oxygen interstitial in melt-quenched amorphous InGaZnO$_4$ (3 K/ps), Fermi energy at E$_C$, chemical potential set by ½O$_2$
functional: hybrid DFT (HSE06)
remark: a learned potential made the glass; not checked against measurements, and a related check on crystals missed
σ(E$_f$) over sites, q = 0: 0.21 eV
σ(E$_f$) over sites, q = -2: 0.28 eV